| compound | symmetry | functional | volume [Å³ per atom] |
|---|---|---|---|
| Li2Ni3Te2O12 | No. 148 | r2SCAN meta-GGA | 10.0 |